Calculated properties

[PBEsol] LaFeO3 (space group R-3c): density ρ = 7.202 g/cc, average nearest-neighbor distance = 2.035 Å, unit-cell parameter a = 5.443 Å, cell length c = 13.09 Å, average distance from the Fe site to its 6 nearest neighbors = 1.932 Å [experimental value: LaFeO3 (orthorhombic perovskite, Pbnm, Pnma): density 6.705 g/cm³ (powder, XRD Rietveld refinement)]